Simulation summary

Crystal  System  Functional  Remark  XPS chemical shift of Ti 2p3/2 vs. Ti bonded to 4 Br in TiBr4(g) (adsorbate-free surface work function added) [eV]
clean (111) surface of iridium  Ti atom (bonded to 4 Br, and to 4 Ir of the surface) of intact adsorbed TiBr4, surface coverage 0.98 nm⁻²  PBEsol ΔSCF on r²SCAN+rVV10 geometries  not checked against measurements; less sure for a transition metal in a compound  -3.15